Simulation summary

LaNdCuO4 (I4mm) / SevenNet-0 (machine-learned potential) / volume 14 Å³/atom
HgCdSeTe (P3m1) / DFT (PBE) / volume 33 Å³/atom
BaSc2HfO6 (R32) / MACE-MPA-0 (machine-learned potential) / volume 13 Å³/atom
Mo₃NbN₄ (P-6m2), -2% equibiaxial strain in (10-10) / DFT (PBEsol) / volume 10 Å³/atom
GaIn₂PAs₂ (P-4m2), +2% equibiaxial strain in (001) / PET-MAD-S 1.6+D3(BJ) (machine-learned potential) / volume 26 Å³/atom
GeSiCSn (R3m) / rVV10 / volume 18 Å³/atom
Ru₆Ge₂Si (P-6) / PW91 / volume 14 Å³/atom
Al₆Mn (Cmcm), +2.25% equibiaxial strain in (001) / PET-OMAD-S (machine-learned potential) / volume 15 Å³/atom
Al₂B₂N₂AsP (P-6m2) / PBE+D3 / volume 15 Å³/atom
Zn₄CdSe₅ (I-4m2), uniaxially strained by -0.8% along [110] / Stillinger-Weber (force field) / volume 24 Å³/atom
PbSiCSn (Cm) / PET-OMat-S (machine-learned potential) / volume 21 Å³/atom
Au₅Pd₃ (I4/mmm) / DFT (PBE) / volume 17 Å³/atom